Calculated properties

LiHfNO (space group Pmmn) / HSE06 / calculated band gap: 3.14 eV